r2SCAN+rVV10 predicts that the band of the O-H stretch of weakly hydrogen-bonded OH bonded to Si (one mode per cell) at the reacting site before the step O-SiMe3* + ZnEt2 → O-ZnEt* + SiMe3Et (earlier: SiMe3(NMe2) binds at O-H and loses NMe2 as HNMe2) on α-cristobalite SiO2(101) with a single-silanol density of 4.9 nm⁻² (simulation cell of 1.6 nm²) has a mean length of the stretching bonds of 0.964 Å, a Cartesian force constant between the bond's two atoms (along the bond) of 48.9 eV/Å² and a hydrogen-bond length from H to O of 2.42 Å.